Compound  Space group  Theory  Result
Au3SeF  P-1  r²SCAN+rVV10  ρ 12.40 g/cm^3; E$_{compound}$ − E$_{competing}$ phases 68 meV atom⁻¹; cohesion energy 3.42 eV atom⁻¹; density of states at the Fermi level 0.18 per eV per atom
hexagonal BaCoTe3  P63/mmc  DFT (r2SCAN)  ρ 6.35 g/cm^3; E$_{compound}$ − E$_{competing}$ phases 239 meV atom⁻¹; cohesion energy 3.42 eV atom⁻¹; density of states at the Fermi level 0.43 per eV per atom
ZnCO$_{3}$·5H$_{2}$O  P2$_{1}$/c, No. 14  r²SCAN+rVV10  ρ 2.18 g/cm^3; E$_{compound}$ − E$_{competing}$ phases 9 meV atom⁻¹; cohesion energy 3.97 eV atom⁻¹
VSeF2  P21/c  r²SCAN+U+rVV10  ρ 4.12 g/cm^3; E$_{compound}$ − E$_{competing}$ phases 118 meV atom⁻¹
CrBi$_{3}$As  P$\bar{1}$, No. 2  r²SCAN+rVV10  ρ 8.82 g/cm^3; E$_{compound}$ − E$_{competing}$ phases 80 meV atom⁻¹; cohesion energy 2.97 eV atom⁻¹; density of states at the Fermi level 0.28 per eV per atom
CoGa$_{2}$  P4/mmm, No. 123  DFT (r2SCAN)  ρ 7.84 g/cm^3; cohesion energy 3.63 eV atom⁻¹; density of states at the Fermi level 0.324 per eV per atom
Heusler Co2FeGe  Fm-3m  DFT (r2SCAN)  ρ 8.82 g/cm^3; E$_{compound}$ − E$_{competing}$ phases -23 meV atom⁻¹; cohesion energy 4.70 eV atom⁻¹; density of states at the Fermi level 0.15 per eV per atom
V$_{2}$MoO$_{8}$  P2$_{1}$/m, No. 11  r²SCAN+rVV10  ρ 3.69 g/cm^3; E$_{compound}$ − E$_{competing}$ phases 36 meV atom⁻¹; cohesion energy 5.84 eV atom⁻¹